Simulation summary

When one H2O molecule in non-crystalline SiO2 (one amorphous cell, at the diffusion path's bottleneck, nearest atom 2.48 Å from its center in the gas-free matrix, minimum penetrant–matrix distance H–O 1.86 Å) is calculated with transition-state theory on r2SCAN+rVV10 (remark: this method missed its lab check on average over such films; a learned potential made the glass; may hold only below about 10^5 Pa; the gas only turns or shifts at the saddle; the barrier is only a lower bound for its path; one of the path's saddles is unconfirmed, so the barrier may be too low; the top is approximate, as no saddle converged; uncertain by an order of magnitude or more; a real film may be far more permeable), the log₁₀ gas permeability in mol·m/(m²·s·Pa), that cell, dilute limit, 25 °C is -12.3. When one triplet O2 molecule in a-SiBCN containing 8 at.% H (Si28B24N54C8H10 cell) (at the diffusion bottleneck of one supercell, ring containing 5 Si, 4 B, 1 C and 8 N, centred 1.67 Å from the nearest atom of the undistorted network, closest approach O···H 1.85 Å) is calculated with transition-state theory on r2SCAN+rVV10 (remark: not checked against measurements; the glass is a bond-switching model; the search can miss sites where the gas takes an electron or reacts; for the intact gas, which may also react with the glass; another electronic state may be lower; uncertain by an order of magnitude or more; a real film may be far more permeable), the log₁₀ gas permeability in mol·m/(m²·s·Pa), that cell, dilute limit, 200 °C is -18.5 and the log₁₀ gas permeability in mol·m/(m²·s·Pa), that cell, dilute limit, 400 °C is -17.3. We ran transition-state theory on r2SCAN+rVV10 on one CO2 molecule in non-crystalline Si4O5N2 (bottleneck of one cell, ring = 6 Si + 1 N + 5 O, d(bottleneck center–nearest atom) = 1.97 Å in the unperturbed host, guest–host d_min = 2.43 Å for C···O) (remark: not checked against measurements; a learned potential made the glass; for the intact gas, which may also react with the glass; uncertain by an order of magnitude or more; a real film may be far more permeable) and found that its log₁₀ gas permeability in mol·m/(m²·s·Pa), that cell, dilute limit, 25 °C is -40.2, its log₁₀ gas permeability in mol·m/(m²·s·Pa), that cell, dilute limit, 200 °C is -31.2, its log₁₀ gas permeability in mol·m/(m²·s·Pa), that cell, dilute limit, 400 °C is -26.5 and its log₁₀ gas permeability in mol·m/(m²·s·Pa), that cell, dilute limit, 900 °C is -21.7. When one NH3 molecule in amorphous SiOCN with 11% H (modelled as Si40O40N18C10H14) (at one cell's bottleneck, in a ring of 7 Si, 2 N and 5 O atoms, centred 1.31 Å from the nearest atom of the undisturbed glass, closest contact H to O 1.53 Å) is calculated with transition-state theory on r2SCAN+rVV10 (remark: not checked against measurements; the glass is a bond-switching model; uncertain by an order of magnitude or more; a real film may be far more permeable), the log₁₀ gas permeability in mol·m/(m²·s·Pa), that cell, dilute limit, 200 °C is -28.3 and the log₁₀ gas permeability in mol·m/(m²·s·Pa), that cell, dilute limit, 400 °C is -24.7.